DFT results

With r2SCAN + one-dimensional multiphonon theory with HSE06 coupling, we obtain for a N vacancy neighboring a Li substitutional on Ga (VN–LiGa) in wurtzite gallium mononitride (net spin 0 μB at charge +1 and 1 μB at charge 0) (remark: one charge is never the lowest (negative U); such values missed their lab check badly, and real capture can be far faster) an electron trapping cross-section at room temperature, direct multiphonon mechanism, trap charge +1 before capture of 4.7e-14 cm² and a direct MPE hole capture cross section at room temperature (initial charge 0) of 2.8e-15 cm².

With HSE06 + one-dimensional multiphonon theory, we obtain for interstitial H next to interstitial H in monoclinic HfO2 (space group P21/c) (net spin 1 μB at charge +1 and 0 μB at charge 0, in a metastable form at charge 0) (remark: one charge is never the lowest (negative U); a lower electronic state was found; near or past the s-wave limit, so it only shows fast capture; such values missed their lab check badly, and real capture can be far faster) an electron trapping cross-section at room temperature, direct multiphonon mechanism, trap charge +1 before capture of 4.4e-13 cm², an electron trapping cross-section at 150 K, direct multiphonon mechanism, trap charge +1 before capture of 8.6e-13 cm², an electron trapping cross-section at 450 K, direct multiphonon mechanism, trap charge +1 before capture of 3.1e-13 cm², a nonradiative electron capture coefficient at room temperature, direct multiphonon emission, for a center initially in charge state +1 of 4.1e-06 cm³/s and an E_a of the electron capture cross section around 300 K, defect initially in charge state +1 of -0.02 eV.